{"compound": "fivefold-coordinated site on ScF3(100)", "system": "reaction Sc(acac)* + 2 F* → Sc vacancy + ScF2(acac)(g) at a top Sc atom (originally bonded to 5 F), 1.62 nm² supercell", "method": "ωB97M-V//r²SCAN+rVV10", "remark": "not checked against measurements; the vacancy's form may be peculiar to r2SCAN+rVV10", "E_des(etch product) [eV]": 5.48}
{"compound": "(001) CuCl2 surface", "system": "reaction Cu(hfac)2* → Cu vacancy + Cu(hfac)2(g) at a top Cu atom (originally bonded to 4 Cl), 1.67 nm² supercell", "method": "rev-vdW-DF2//r²SCAN+rVV10", "remark": "not checked against measurements; a lower magnetic state may exist; its electronic state is in doubt", "E_des(etch product) [eV]": 1.31}